Calculated properties

When the reaction F(g) → F(surface) on (11-20) face of 4H-SiC, initially bare, after uptake of 1.9 F per square nanometre (periodic surface cell, 1.07 nm² in area) is calculated with r2SCAN+rVV10 (remark: this method missed its lab check on metals), the integral reaction energy at this coverage, averaged from zero coverage is -5.64 eV.

We ran RPBE//r2SCAN+rVV10 on the reaction H(surface) + 1/2 Cl2(g) → Cl(surface) + 1/2 H2(g) on germanium (100)-(2×1) with a single hydrogen on each dimer atom, after 4.7 H per nm² are replaced by chlorine (periodic surface cell, 1.28 nm² in area) (remark: r2SCAN+rVV10 missed its lab check on metals) and found that its integral reaction energy at this coverage, averaged from zero coverage is -1.38 eV.

We ran r2SCAN+rVV10 on the reaction I(g) → I(surface) on initially clean Si(100)-p(2×2) with buckled dimers after adsorption of 3.4 I atoms per nm² (periodic surface cell, 1.18 nm² in area) (remark: this method missed its lab check on metals) and found that its integral reaction energy at this coverage, averaged from zero coverage is -3.08 eV.

We ran rev-vdW-DF2//r2SCAN+rVV10 on the reaction O(surface) + 2 HCl(g) → 2 Cl(surface) + H2O(g) on Cu₂O(111), bare before modification, with each of 4.8 O per nm² replaced by 2 Cl (periodic surface cell, 1.24 nm² in area) (remark: not checked against measurements; a rebuilt layer, which a real surface needn't reach) and found that its integral reaction energy at this coverage, averaged from zero coverage is -2.15 eV and its coverage-averaged reaction energy, 2.4 nm⁻² → this coverage is -1.81 eV.

When the reaction N(surface) + 3 HF(g) → 3 F(surface) + NH3(g) on GaN(10-10), bare before modification, with each of 1.0 N per nm² replaced by 3 F (periodic surface cell, 0.99 nm² in area) is calculated with HSE06//r2SCAN+rVV10 (remark: not checked against measurements), the integral reaction energy at this coverage, averaged from zero coverage is -3.98 eV.

We ran r2SCAN+rVV10 on the reaction 1/2 I2(g) → I(surface) on initially clean Rh(111) after adsorption of 12.1 I atoms per nm² (periodic surface cell, 0.75 nm² in area) (remark: this method missed its lab check; a rebuilt layer, which a real surface needn't reach; r2SCAN+rVV10's magnetism here may be an artefact) and found that its integral reaction energy at this coverage, averaged from zero coverage is -1.25 eV and its coverage-averaged reaction energy, 8.0 nm⁻² → this coverage is -0.47 eV.

We ran r2SCAN+rVV10 on the reaction HI(g) → I(surface) + 1/2 H2(g) on initially clean Au(100) after adsorption of 8.9 I atoms per nm² (periodic surface cell, 1.34 nm² in area) (remark: this method missed its lab check; a rebuilt layer, which a real surface needn't reach) and found that its integral reaction energy at this coverage, averaged from zero coverage is -0.94 eV.

When the reaction H2O(g) → O(surface) + H2(g) on initially clean Ag(100) after adsorption of 3.0 O atoms per nm² (periodic surface cell, 1.33 nm² in area) is calculated with rev-vdW-DF2//r2SCAN+rVV10 (remark: r2SCAN+rVV10 missed its lab check), the integral reaction energy at this coverage, averaged from zero coverage is 1.60 eV.